{"compound": "half-Heusler MnPtSb", "system": "neutral V_Pt center, 24-atom supercell, elemental reference states", "method": "DFT (r2SCAN)", "remark": "doubtful: it includes the strain energy of another functional's geometry", "defect formation energy [eV]": 2.15}
{"compound": "ScInSi2O7", "space_group": "#5", "system": "neutral In_i center, 33-atom supercell, elemental reference states", "method": "MACE-MPA-0 (machine-learned potential)", "defect formation energy [eV]": 3.76}